At the DFT (r2SCAN) level, the neutral lanthanum vacancy in LaPd2In in P63/mmc, hexagonal (in the lanthanum-rich limit) shows a formation energy of the unrelaxed defect of 4.07 eV and a total moment difference (final − initial) of 0.0 μB.